Simulation summary

[optB88-vdW//rev-vdW-DF2] reaction Cu(P(CH3)3)(acac)* → Cu(CH3C(O)CHC(CH2)O)(P(CH3)3)* + H* on Al-terminated θ-CuAl2(001) precovered with 15.9 Al per nm², 1.83 nm² cell, acac: acetylacetonate (remark: the same calculation in rev-vdW-DF2 missed its lab check on clean surfaces' barriers; an adsorbed state may be short-lived; the surface itself rearranges): barrier height from the adsorbed reactant to the transition state = 1.18 eV
[PBEsol + Landauer transport] Mn at the Σ7 (0001) twist grain boundary in hcp Ru, substituting for Ru, 0.75 solute atoms per nm² (remark: the same calculation in r2SCAN missed its lab check on pure metals' clean boundaries; what a magnetic solute adds depends strongly on the functional; may not be converged): spin-resolved specific resistance (spin up) = 1.27 fΩ m², AR_↓ = 1.30 fΩ m²
[HSE] wurtzite aluminium nitride [P6_3mc, hexagonal], complex formed by Al-site Si and Al-site Ti, 0 charge state, S = 1, near-C1 symmetry: total aluminum spin population = 0.15 electrons, total nitrogen spin population = 0.24 electrons, total silicon spin population = 0.01 electrons, total titanium spin population = 1.60 electrons
[HSE] β-trisilicon tetranitride, complex formed by Si-site P and O in an interstitial position, overall spin moment 1 μB when the defect charge is -2, 0 μB when it is -3, metastable arrangement when it is -3 (remark: one charge is never the lowest (negative U); one vibration describes it poorly; such barriers missed their lab check, and real ones can be far lower): classical barrier to electron trapping by the defect in charge state -2, from configuration-coordinate curves = 0.74 eV, Marcus barrier for electron capture in charge state -2 = 0.06 eV, Eb (Marcus), hole capture, q = -3 = 0.80 eV
[HSE] 4H-carborundum, complex formed by Si-site Mg and C-site P, 4H polytype, charge +1, spin 1, on the quasi-cubic site of C and the quasi-cubic site of Si, about Cs symmetry, nucleus: Si with 4 C at 1.85 to 1.88 Å, 1.85 Å from the atom with the most spin, mean of 2 alike, the lower in isotropic coupling's size of 2 such (remark: the isotropic part lacks core polarization): isotropic hyperfine interaction with the ²⁹Si nucleus = 14.7 MHz, ²⁹Si anisotropic HFCC A_aniso (A∥ = A_iso + 2A_aniso) = -0.17 MHz
[optB88-vdW//rev-vdW-DF2] reaction CoCp2* → Co(Cp)* + (Cp)* on Co/Si-terminated CoSi(100) precovered with 1.9 (Cp) per nm², simulation cell of 1.56 nm² in the surface plane (remark: the same calculation in rev-vdW-DF2 missed its lab check on clean surfaces' barriers; a lower path may have been missed; DFT didn't follow the whole path): barrier height from the adsorbed reactant to the transition state = 1.70 eV, transition-state energy relative to the gas-phase reactant = 0.23 eV
[r2SCAN with half a core hole] amorphous mixed oxide of indium, gallium and zinc in the atomic proportions 1:3:6, O atom (neighbours Zn at 1.96 Å (which has 4 O), Zn at 1.97 Å (4 O), Ga at 2.01 Å (5 O), In at 2.13 Å (5 O)), quenched sample no. 5, free of defects, convolved with a 1 eV broadening function, energies calibrated on the observed peak of ZnO (remark: such values missed their lab check; a learned potential made the glass): onset energy of the oxygen K-edge NEXAFS spectrum at the 0.25 Mb level = 531.99 eV, center of mass of the O K-edge XAS spectrum between 528 and 548 eV = 539.13 eV, E_peak (O K-edge XAS, peak 1 of 4) = 534.2 eV, energy position of oxygen K-edge XANES peak 2 of 4 = 539.8 eV, oxygen K-edge NEXAFS peak position (3rd peak out of 4) = 542.2 eV, photon energy of the 4th of 4 absorption maxima at the oxygen K edge = 546.3 eV
[harmonic transition-state theory on RPBE//rev-vdW-DF2] reaction Rh(MeCp)(chd)* → Rh(cyclo[CH2CHCHCHCHCH])(MeCp)* + H* on Rh(111) precovered with 1.3 (MeCp) per nm², 1.57 nm² cell, chd: 1,3-cyclohexadiene (remark: any barrier to entering the layer is left out; may be too fast, as any rise to the separated fragments isn't counted): common logarithm of the reaction probability per surface collision from the gas phase at 300 °C, layer blocking not included = -17.2